Calculated properties

chalcostibite copper antimony disulfide, +3.6% [100] uniaxial strain, lateral dimensions fixed; PET-OMat-S (machine-learned potential); energy relative to the unstrained cell: 7.584 meV/atom; uniaxial stress, positive in tension: 3.128 GPa
SiSe2O6 (P21/c, no. 14); optPBE-vdW; energy of formation: -1.47 eV/atom
sylvanite AuAgTe4; r2SCAN; shear modulus (Hill average): 18.21 GPa; Young's modulus (Hill average): 45.73 GPa; Poisson's ratio (Hill average): 0.255; longitudinal speed of sound in a polycrystal: 2.687 km/s; transverse speed of sound in a polycrystal: 1.540 km/s; elastic Debye temperature: 165.1 K
Ti2TaCu3 (Pmmm, no. 47); MACE-MPA-0 (machine-learned potential); bulk modulus: 130 GPa
InCu2Sn4 (R-3m, no. 166), ε_biax = +1% in the (11-20) plane; PET-OMAD-S (machine-learned potential) (remark: without LO-TO splitting); top optical phonon: 152 cm-1
AgSbS (Pnma, no. 62); PBEsol; shear modulus (Hill average): 12.39 GPa; Young's modulus (Hill average): 34.36 GPa; Poisson's ratio (Hill average): 0.386; longitudinal speed of sound in a polycrystal: 3.471 km/s; transverse speed of sound in a polycrystal: 1.494 km/s; elastic Debye temperature: 169.4 K
Ti4C3N (Cmmm, no. 65); PBEsol; electron-phonon coupling constant λ: 0.340; electrons' mean free path at 300 K: 10.71 nm
Zr2SnS5Se (P3m1, no. 156); SevenNet-0+D3(BJ) (machine-learned potential); shear modulus (Hill average): 23.93 GPa; Young's modulus (Hill average): 61.20 GPa; elastic constant C11: 120.6 GPa; elastic constant C12: 40.45 GPa; elastic constant C13: 19.38 GPa; elastic constant C33: 54.78 GPa
Hf3ZrSe5Te3 (P3m1); HSE06; density of states within about 0.4 eV of the Fermi level: 0.161 states/eV per atom
CsLiO2Cl (Cm, no. 8); SevenNet-0 (machine-learned potential); lowest optical phonon at the zone centre (negative if imaginary): 46.92 cm⁻¹
Cd2Zn4SeS5 (P1, no. 1); HSE06; computed band gap: 2.65 eV
ErCoZn (Imma, no. 74); PBEsol+DMFT; largest lasting moment of a d shell in the paramagnet: 0.243 μB; largest instantaneous moment of a d shell: 1.438 μB; mass enhancement of the quasiparticles: 1.300
Cu3AsS4 (P-43m, no. 215), ε_biax = +1.6% in the (001) plane; r2SCAN; lowest optical phonon at the zone centre (negative if imaginary): 78.98 cm⁻¹
GeSi3 (P-4m2, no. 115), 3 GPa; HSE03; computed smallest direct gap: 1.024 eV
AlSiP (R3m), +2.25% biaxial strain in the (11-20) plane; LDA; volume: 20.9 Å³/atom
AgCuO2 (Pmmm, no. 47); PBEsol; lattice constant a: 2.836 Å; lattice constant b: 3.328 Å; lattice constant c: 5.314 Å; density: 6.735 g/cm³; mean distance to the nearest neighbour: 1.958 Å; shortest distance from Ag to another atom: 2.187 Å
Na2BiSbSe4 (P2/m, no. 10); MACE-MPA-0 (machine-learned potential); shear modulus (Hill average): 17.94 GPa; Young's modulus (Hill average): 45.60 GPa; Poisson's ratio (Hill average): 0.271; longitudinal speed of sound in a polycrystal: 3.285 km/s; transverse speed of sound in a polycrystal: 1.842 km/s; elastic Debye temperature: 203.0 K
In4GaAlAs6 (P3m1, no. 156); MN15; computed band gap: 1.82 eV
Mg2Zn2SSe3 (P3m1, no. 156), +2% [11-20] uniaxial strain; r2SCAN; mean transverse strain: -0.637 %
Sc3CdGa2 (P4/mmm, no. 123); HSE06; volume: 19.8 Å³/atom
Zr2TiNb6 (Fmmm), at 9 GPa; PET-MAD-S 1.6 (machine-learned potential); lowest optical phonon at the zone centre (negative if imaginary): 77.92 cm⁻¹
Sn3GeS4 (Pm, no. 6); rVV10 (remark: without LO-TO splitting); top optical phonon: 282 cm-1
K2CdBr2Cl2 (C2/m, no. 12), ε_biax = -2.25% in the (001) plane; HSE06; longest distance from Br to its first shell of neighbours: 2.842 Å; strain normal to the (001) plane: 2.145 %
FrCdCl3 (P63/mmc, no. 194); HSE06; computed band gap: 5.03 eV
Ag2WS4 (silver tungsten sulfide) (I-42m, no. 121), +1% [100] uniaxial strain; DD-RSH-CAM; computed smallest direct gap: 3.007 eV
Rb2ZnF6 (Fm-3m, no. 225), at the lattice parameters of Rb2HgF6; r2SCAN; mean distance to the nearest neighbour: 2.143 Å; mean distance from the Zn site to its 6 nearest neighbours: 1.880 Å
ZrTi2SSe5 (Cm, no. 8); optB86b-vdW; density of states within about 0.4 eV of the Fermi level: 0.323 states/eV per atom
Pt2NiGe (Fmmm, no. 69); PBEsol; lattice constant a: 7.311 Å; lattice constant b: 7.674 Å; lattice constant c: 7.799 Å; density: 15.83 g/cm³; mean distance to the nearest neighbour: 2.492 Å
Cs2CaH2F2 (I4/mmm), at 1 GPa; PBEsol; volume: 21.1 Å³/atom
HfRhBi (F-43m, no. 216), at the lattice parameters of HfRhSb; PBEsol (remark: doubtful); static permittivity: 23.8
ScZrRuCo (P4mm), +2.4% biaxial strain in the (100) plane, other dimensions held; HSE06 (remark: without LO-TO splitting); top optical phonon: 299 cm-1
Hf2InC (hafnium indium carbide) (R3m, no. 160); r2SCAN; resistivity times mean free path, ρλ (in the basal plane): 16.13 10⁻¹⁶ Ω m²; resistivity times mean free path, ρλ (along c): 178.2 10⁻¹⁶ Ω m²; energy relative to the P63/mmc structure: 28.68 meV/atom